Calculations on BaHg2P2 [P-3m1] with DFT (PBEsol) (remark: without LO-TO splitting) yield a highest zone-center phonon of 225 cm-1.